crystal  symmetry  case  method  remark  result
aluminum nitride  P63mc  Sn on N's site at the I2 stacking fault on (0001), charge state -1  HSE06 on r²SCAN geometries  not checked against measurements  segregation energy (on the site nearest the fault plane, negative if bound, from the side of the polar fault on which the guest's energy is lower) -0.166 eV; segregation energy (on the lowest site near the fault, negative if bound, from the side of the polar fault on which the guest's energy is lower) -0.176 eV
nonpolar o-phase (Pbcn) HfO2 (011) film with 7 layers of metal ions and vacuum on both sides  -  Miller indices referred to a 4.9 × 5.7 × 5.2 Å cell, clean surface  PBEsol on r²SCAN+rVV10 geometries  not checked against measurements  surface energy (mean of both faces) 1.69 J/m2; energy relative to the bulk monoclinic (P21/c) phase 703.2 meV per cation; energy of the crystal that it was cut from relative to the bulk monoclinic (P21/c) phase 133.1 meV per cation; magnitude of the difference between its faces' vacuum levels 0.00 eV